Computed values

r2SCAN predicts that Pd2CoTi2Si4 (P-3m1) (ε_[11-20] = +0.8%, uniaxial) has an average DOS within approximately ±0.2 eV of the Fermi level of 0.587 states/eV per atom, a strain energy per atom of 0.455 meV atom⁻¹ and a σ (uniaxial, tension positive) of 1.018 GPa.
PBEsol gives V2TiHfN4 (Pmm2) an average DOS within approximately ±0.2 eV of the Fermi level of 0.608 states/eV per atom.
WC predicts that Mg3AuCa (I4mm) has an average DOS within approximately ±0.2 eV of the Fermi level of 0.574 states/eV per atom.
PBEsol gives Mo2In2C (P63/mmc) (+2% biaxial strain in the (0001) plane) an average DOS within approximately ±0.2 eV of the Fermi level of 0.571 states/eV per atom, a strain energy per atom of 10.99 meV atom⁻¹ and an average in-plane stress (tensile positive) of 5.239 GPa.
PBEsol gives PdCo3 (P-6m2) an average DOS within approximately ±0.2 eV of the Fermi level of 0.990 states/eV per atom, a Fermi velocity averaged over the Fermi surface of 3.011 10⁵ m/s, an electron spin polarization in an energy window around EF of -66.76 %, a largest on-site spin moment of 1.720 Bohr magnetons and an orbital magnetic moment of the most magnetic element of 0.086 Bohr magnetons.
LDA predicts that NbHfF6 (Fm-3m) (-1% (111) biaxial strain) has an average DOS within approximately ±0.2 eV of the Fermi level of 1.262 states/eV per atom.
LDA predicts that RuCr2 (Fd-3m) (pressure: 3 GPa) has an average DOS within approximately ±0.2 eV of the Fermi level of 0.762 states/eV per atom.
PBEsol predicts that Ni3CoY2Si4 (P-4m2) (+0.5% (100) biaxial strain) has an average DOS within approximately ±0.2 eV of the Fermi level of 0.525 states/eV per atom, an electron spin polarization in an energy window around EF of 4.25 %, a largest on-site spin moment of 0.413 Bohr magnetons, a strain energy per atom of 0.642 meV atom⁻¹ and an average in-plane stress (tensile positive) of 1.512 GPa.
r2SCAN+rVV10 predicts that AuRbF4 (P4/mmm) (constrained to the CsAuF4 lattice) has an average DOS within approximately ±0.2 eV of the Fermi level of 0.156 states/eV per atom.
vdW-DF-cx gives TiCoCu2Se4 (I-42m) an average DOS within approximately ±0.2 eV of the Fermi level of 0.484 states/eV per atom, an electron spin polarization in an energy window around EF of -89.58 % and a largest on-site spin moment of 2.065 Bohr magnetons.
GAM gives Sc3Cu4 (I4/mmm) (-1.6% biaxial strain in the (001) plane) an average DOS within approximately ±0.2 eV of the Fermi level of 0.826 states/eV per atom, an electron spin polarization in an energy window around EF of 13.31 % and a largest on-site spin moment of 0.124 Bohr magnetons.
PBEsol gives TiRh2Ge (Fm-3m) an average DOS within approximately ±0.2 eV of the Fermi level of 1.349 states/eV per atom and a Fermi velocity averaged over the Fermi surface of 1.749 10⁵ m/s.
r2SCAN gives IrNi (I41/amd) an average DOS within approximately ±0.2 eV of the Fermi level of 1.052 states/eV per atom, a Fermi velocity averaged over the Fermi surface of 3.577 10⁵ m/s, a Voigt–Reuss–Hill shear modulus of 144.2 GPa, an E_Hill of 373.9 GPa, a C11 of 423.1 GPa and a C12 of 254.6 GPa.
WC predicts that ZnIr2Hf2 (P4/mbm) has an average DOS within approximately ±0.2 eV of the Fermi level of 0.695 states/eV per atom.
r2SCAN predicts that In2Mg (I4/mmm) has an average DOS within approximately ±0.2 eV of the Fermi level of 0.419 states/eV per atom and a Fermi velocity averaged over the Fermi surface of 11.65 10⁵ m/s.
OFR2 predicts that L12 Ni3Sn (Pm-3m) (+1% biaxial strain in the (001) plane) (remark: doubtful: the average over energy may be far from the value at the Fermi level itself, and can even change the other way) has an average DOS within approximately ±0.2 eV of the Fermi level of 0.686 states/eV per atom.